Calculated properties

With r2SCAN+rVV10 with HSE06 band edges, we obtain for Sc on Mg's site in MgAl2Se4 in R-3m (in the growth that favours it most) (remark: further charges may be stable) a defect formation energy with EF halfway between the VBM and CBM of -0.39 eV.
With r2SCAN with HSE06 band edges, we obtain for a substitutional Cl impurity at the O site in ordered Hf0.75Zr0.25O2 in P-1, no. 2 (Wyckoff position 2i (0.43, 0.35, 0.83), at the chemical potential limit that most favours the defect) (remark: further charges may be stable) a defect formation energy with EF halfway between the VBM and CBM of 1.12 eV.
With r2SCAN+rVV10 with HSE06 band edges, we obtain for a F vacancy in BaAgTeF in P4/nmm, no. 129 (growth conditions giving the lowest defect formation energy) a defect formation energy with EF halfway between the VBM and CBM of 1.70 eV.
With r2SCAN with HSE06 band edges, we obtain for a substitutional Al impurity at the Mg site in Mg2GaSbN4 in Pmn21, no. 31 (in equilibrium with the competing phases the host would decompose into) a defect formation energy with EF halfway between the VBM and CBM of 0.21 eV.
Calculations on a vanadium vacancy in V2O3(SeO3)2 in P21/c, no. 14 (4e site, x = 0.39, y = 0.13, z = 0.63, in the growth limit that most favours the defect) with r2SCAN+rVV10 with HSE06 band edges yield a defect formation energy with EF halfway between the VBM and CBM of 5.71 eV.
With r2SCAN+rVV10 with HSE06 band edges, we obtain for a substitutional O impurity at the Te site in Al2Te5 in C2/m, no. 12 (Wyckoff position 4i (0.18, 0, 0.61), at the chemical potential limit that most favours the defect) a defect formation energy with EF halfway between the VBM and CBM of 1.57 eV.
With r2SCAN with HSE06 band edges, we obtain for a native O interstitial in barite (BaSO4) (growth conditions giving the lowest defect formation energy) a defect formation energy with EF halfway between the VBM and CBM of 2.35 eV.
With r2SCAN+rVV10 with HSE06 band edges, we obtain for Li on Ca's site in Ca2Sb2S5 in P21/c (site 4e at 0.11 0.22 0.31, in the growth that favours it most) a defect formation energy with EF halfway between the VBM and CBM of -0.11 eV.